Calculated properties

We ran DFT (PBEsol) on grain boundary diffusion of B along the Σ3(112)[11̄0] symmetric tilt boundary of fcc Ir (remark: the same calculation in r2SCAN missed its lab check) and found that its Q along [11̄0] (formation + migration) is 1.19 eV, its Q along [111̄] (formation + migration) is 3.91 eV, its change in diffusion activation energy from bulk to boundary (direction of lowest activation energy) is -1.31 eV and its minimum Qgb plus segregation energy, relative to lattice diffusion is -3.04 eV. When the reaction Si-O + HBr → Si-Br + H-O of one molecule with one Si-O bond in amorphous La2Si2O7 (at one 1.61 Å bond picked for a low transition state, with the attacked Si bonded to 4 O, and the leaving O to 1 Si and 2 La at angles of 97° and 113° to the bond) is calculated with r2SCAN on r2SCAN+rVV10 geometries (remark: the same calculation in r2SCAN+rVV10 missed its lab check on reaction energies; a learned potential made the glass; other bonds change too; the search is unsure in glasses with a metal; the molecule splits at another bond first; the attacked bond doesn't fully break), the overall reaction energy from the free gas molecule and guest-free glass to the product (negative if downhill) is 0.65 eV. We ran HSE06 on r2SCAN geometries on an O atom (bonded to 4 Zn; to 3 Zn without the defect; 3.28 Å from the defect) at interstitial H (charge +1; as a hydroxyl; nearest metals Ga at 2.5 Å, Zn at 2.5 Å, Zn at 2.8 Å, Ga at 3.0 Å and Zn at 3.3 Å) in amorphous Ga-Zn oxide (Ga:Zn = 1:2) (remark: such values missed their lab check; a learned potential made the glass; includes a lasting rearrangement of the glass) and found that its ¹⁷O C_Q is 2.45 MHz. When a pair made of yttrium at the hafnium position and fluorine at the oxygen position in HfO₂ (hafnium dioxide) [Pca2₁] (charge -1, spin 1/2, on the O site with 3 Hf at a mean 2.10 Å, about C1 symmetry, nucleus: O with 4 Hf at 2.12 to 2.21 Å, 2.13 Å from the atom with the most spin) is calculated with PBEsol on HSE06 geometries (remark: this charge is never the stable one; the electron may be partly the host's own), the isotropic hyperfine parameter a for ¹⁷O is -5.85 MHz, the ¹⁷O dipolar hyperfine coupling T (A∥ = a_iso + 2T) is -6.61 MHz, the electric quadrupole interaction constant eQV_zz/h of O-17 is 0.82 MHz and the ∫(ρ↑ − ρ↓) dV over the atom's Voronoi cell is 0.088 electrons.